{"formula": "tetragonal La2Au3Al4Ge", "sg": "P-4m2", "case": "neutral lanthanum self-interstitial, 30-site supercell, all Δμ = 0 relative to the elemental phases", "xc": "HSE06", "remark": "doubtful: it includes the strain energy of another functional's geometry", "formation enthalpy [eV]": 3.40}
{"formula": "orthorhombic TiAl5", "sg": "Cmmm", "case": "neutral aluminum vacancy defect (site 1 of 3), Al-rich limit, 36-atom supercell", "xc": "HSE06", "remark": "doubtful: it includes the strain energy of another functional's geometry", "formation enthalpy [eV]": 1.22}
{"formula": "Pt7Ag5", "sg": "C2/m", "case": "neutral Ag vacancy (site 3 of 3), 36-atom cell, Ag-rich", "xc": "AM05", "remark": "doubtful: it includes the strain energy of another functional's geometry", "formation enthalpy [eV]": 1.50}
{"formula": "tetragonal Ga5P4Sb", "sg": "I-4", "case": "neutral gallium vacancy defect (next to 3 P and 1 Sb), 30-site supercell, all Δμ = 0 relative to the elemental phases", "xc": "PBEsol", "formation enthalpy [eV]": 3.34}
{"formula": "Sr5Tl3", "sg": "Fmmm", "case": "neutral Tl vacancy (10-fold site), 32-atom cell, Sr-rich", "xc": "HSE06", "remark": "doubtful: it includes the strain energy of another functional's geometry", "formation enthalpy [eV]": 0.37}
{"formula": "chalcopyrite zinc germanium nitride", "case": "neutral interstitial oxygen, 32-site supercell, all Δμ = 0 relative to the elemental phases", "xc": "r²SCAN", "remark": "doubtful: it includes the strain energy of another functional's geometry", "formation enthalpy [eV]": 1.96}
{"formula": "KCuTe", "sg": "P-6m2", "case": "neutral K vacancy, 24-atom cell, from the pure elements", "xc": "r²SCAN", "remark": "doubtful", "formation enthalpy [eV]": 2.02}
{"formula": "Y2IrNiAl", "sg": "Imm2", "case": "neutral Ni vacancy, 30-atom cell, from the pure elements", "xc": "r²SCAN", "formation enthalpy [eV]": 1.55}